Calculated properties

1. rhombohedral TlNaI2 [R-3m]: r2SCAN shifted to the HSE06 gap + spin-orbit coupling refractive index at long wavelengths 2.17, electronic permittivity 4.69, refractive index at 589 nm 2.30, birefringence at long wavelengths 0.078, birefringence at 589 nm 0.100, Abbe number 11
2. tetragonal Ca4PS2Cl [I4/mmm]: r2SCAN shifted to the HSE06 gap refractive index at long wavelengths 2.24, electronic permittivity 5.03, refractive index at 589 nm 2.42, birefringence at long wavelengths 0.022, birefringence at 589 nm 0.071, onset of direct absorption at 1 per μm 2.41 eV